DFT results

With ωB97X-D3(BJ), we obtain for gaseous CoCp(CO)(PH3)⁺ (doublet, cation of: carbonyl(cyclopentadienyl)(phosphine)cobalt) a charge on the Co atom from Hirshfeld population analysis (HPA) of 0.12 e, a Hirshfeld (stockholder) charge of coordinated cyclopentadienyl of 0.33 e, a Hirshfeld partial charge on the carbonyl (CO) ligand of 0.15 e, a Hirshfeld charge on PH3 of 0.39 e, a spin population (Hirshfeld) of the cobalt atom of 0.97 and a Hirshfeld spin population on the Cp ligand of 0.01.
Calculations on the ledge along [-12-10] characteristic of vicinal planes tilted towards (0001) from the (10-11) face of ruthenium (Ru) [P63/mmc] (unreconstructed, terrace ending in a close pair of planes, one layer high, from the vicinal (30-34) surface with terraces 15.6 Å wide, second lowest-energy edge termination in PBEsol, whose least coordinated atom is Ru with 7 neighbours) with GGA-PBEsol (remark: the same calculation in r2SCAN+rVV10 missed its lab check; depends on the convention for the terraces' area, here their perpendicular projection) yield an E_step per period along the step of 471 meV and an E_step per unit length of 175.2 meV/Å.